Simulation summary

compound, functional, remark, Si-Br distance in the transition state (breaking bond) [Å], magnitude of the transition state's imaginary frequency (rigid slab) [cm-1], net Bader charge on the adsorbate in the transition state [e], zero-point correction to the forward barrier [eV]
SiBr2I* ⟶ SiBrI* + Br* on the Si-terminated ZrSi2(021) surface (c < a < b), rev-vdW-DF2, the saddle is mainly another motion than the bond's breaking, 2.34, 10, -0.50, 0.00
SiHBr2_ads → SiHBr_ads + Br_ads on silicon-terminated Mo5Si3(110), rev-vdW-DF2, -, 2.75, 92, -0.49, -0.03
SiBr3CH3* → SiBr2CH3* + Br* on Si-terminated HfSi(210) (b < c < a), rev-vdW-DF2, the saddle is mainly another motion than the bond's breaking, 2.30, 13, -0.08, -0.01